Calculated properties

The etch step (*O)SiF3 + HF(g) + NH3(g) → *OH + NH3(g) + SiF4(g) (HF breaking the last Si-O back bond, with NH3 as the proton's relay) on α-cristobalite SiO<sub>2</sub>(101) surface with 4.9 single silanols/nm² (computational cell spanning 1.63 nm² in the surface plane) was studied in transition-state theory on HSE06-D3(BJ)//r2SCAN+rVV10 with a ωB97M-V cluster correction (remark: r2SCAN+rVV10 missed its lab check on barriers; a barrierless path may exist; a higher saddle may lie on the way; a lower path may exist; a proton is already shared or passed in the adsorbed state; the products lie above the transition state; the saddle covers only a later part of the step), where its log10(k/s⁻¹) for barrier crossing from the adsorbed state at 25 °C equals 2.1, its log10(k/s⁻¹) for barrier crossing from the adsorbed state at 250 °C equals 7.2 and its log10(k/s⁻¹) for barrier crossing from the adsorbed state at 600 °C equals 9.9.